Calculated properties

r2SCAN predicts that AlGeAsO6 (space group P312) has a calculated band gap of 3.5 eV.

GW (G0W0 from r2SCAN) predicts that HgZnO2 (space group R-3m, #166) (start: r²SCAN) has a calculated band gap of 2.2 eV.